Calculated properties

Calculations on Ta3NbV2N6 (No. 150) with PBEsol yield a theoretical VBM–CBM gap of 0.00 eV.

Calculations on CdHgZnTe3 (010) (No. 44) (6.7 Å film) with HSE06@PBE yield a theoretical VBM–CBM gap of 1.87 eV.

Calculations on matlockite-type BaFI (100) (13.8 Å film) with HSE06@PBE yield a theoretical VBM–CBM gap of 4.58 eV.

Calculations on InGaPAs (No. 31) with PBE0@PBE yield a theoretical VBM–CBM gap of 1.64 eV.

Calculations on γ-SnF2 (P41212) with HSE06 yield a theoretical VBM–CBM gap of 4.15 eV.

Calculations on Bi2Se3 (100) (No. 62) (17.5 Å film) with HSE06 yield a theoretical VBM–CBM gap of 1.46 eV. Experiment gives bulk Bi2Se3 (tetradymite, R-3m) a band gap of 0.27 eV (298 K).

With PBE+D3(BJ), we obtain for Ga4Te3Se (No. 156) a theoretical VBM–CBM gap of 0.28 eV.

With PBE0@PBE, we obtain for the (100) surface of MgZnF4 (Cmmm) (13.4 Å film) a theoretical VBM–CBM gap of 7.41 eV.

With LDA, we obtain for HfWO4 (010) (No. 65) (7.0 Å film) a theoretical VBM–CBM gap of 0.00 eV.

With HSE06, we obtain for CdSiCl6 (No. 146) a theoretical VBM–CBM gap of 4.98 eV.

Calculations on MoSTe (No. 8) with r²SCAN+rVV10+SOC yield a theoretical VBM–CBM gap of 0.84 eV.

Calculations on In2AlPAs2 (010) (No. 8) (4.1 Å film) with LDA yield a theoretical VBM–CBM gap of 1.64 eV.